Computed values

SnHgAg2S4 (I-42m) by r2SCAN+rVV10 → average atomic basin volume of silver from Bader analysis 22.2 Å^3, average atomic basin volume of mercury from Bader analysis 24.9 Å^3, average atomic basin volume of tin from Bader analysis 18.8 Å^3, average atomic basin volume of sulfur from Bader analysis 26.6 Å^3
tin dioxide (Pbcn) by r²SCAN → average atomic basin volume of tin from Bader analysis 9.9 Å^3, average atomic basin volume of oxygen from Bader analysis 13.1 Å^3
La6C2NSe3 (C2/m) by r²SCAN → average atomic basin volume of lanthanum from Bader analysis 22.0 Å^3, average atomic basin volume of carbon from Bader analysis 21.9 Å^3, average atomic basin volume of nitrogen from Bader analysis 19.1 Å^3, average atomic basin volume of selenium from Bader analysis 31.9 Å^3
Ni3S8 (R-3) by r²SCAN → average atomic basin volume of nickel from Bader analysis 10.1 Å^3, average atomic basin volume of sulfur from Bader analysis 18.5 Å^3
AgMgSrSi2 (I-4m2) by r²SCAN → average atomic basin volume of strontium from Bader analysis 18.8 Å^3, average atomic basin volume of magnesium from Bader analysis 6.6 Å^3, average atomic basin volume of silver from Bader analysis 24.2 Å^3, average atomic basin volume of silicon from Bader analysis 27.8 Å^3
IrSr2BaO5 (Immm) by r²SCAN → average atomic basin volume of barium from Bader analysis 23.8 Å^3, average atomic basin volume of strontium from Bader analysis 16.5 Å^3, average atomic basin volume of iridium from Bader analysis 11.9 Å^3, average atomic basin volume of oxygen from Bader analysis 13.6 Å^3
AgTmFr2Cl6 (Fm-3m) by r2SCAN+rVV10 → average atomic basin volume of francium from Bader analysis 41.0 Å^3, average atomic basin volume of silver from Bader analysis 18.8 Å^3, average atomic basin volume of thulium from Bader analysis 13.6 Å^3, average atomic basin volume of chlorine from Bader analysis 30.6 Å^3
In2MgN2 (R-3m) by r²SCAN → average atomic basin volume of magnesium from Bader analysis 5.1 Å^3, average atomic basin volume of indium from Bader analysis 18.4 Å^3, average atomic basin volume of nitrogen from Bader analysis 15.4 Å^3
SrGa2Te4 (Cccm) by r2SCAN+rVV10 → average atomic basin volume of strontium from Bader analysis 21.2 Å^3, average atomic basin volume of gallium from Bader analysis 16.7 Å^3, average atomic basin volume of tellurium from Bader analysis 43.0 Å^3
NiPd8Pt2 (C2/m) by r²SCAN → average atomic basin volume of nickel from Bader analysis 11.2 Å^3, average atomic basin volume of palladium from Bader analysis 14.7 Å^3, average atomic basin volume of platinum from Bader analysis 16.5 Å^3
RhCrTe4 (P2/m) by r2SCAN+rVV10 → average atomic basin volume of chromium from Bader analysis 12.1 Å^3, average atomic basin volume of rhodium from Bader analysis 17.6 Å^3, average atomic basin volume of tellurium from Bader analysis 30.1 Å^3
PaTlOS2 (P4/mmm) by r²SCAN → average atomic basin volume of thallium from Bader analysis 29.5 Å^3, average atomic basin volume of protactinium from Bader analysis 17.7 Å^3, average atomic basin volume of oxygen from Bader analysis 15.4 Å^3, average atomic basin volume of sulfur from Bader analysis 28.8 Å^3